| crystal | symmetry | theory | ΔH_f [eV per atom] |
|---|---|---|---|
| Au2 Si3 Sr2 Zn3 | C2, No. 5 | PET-OMat-S (machine-learned potential) | -0.36 |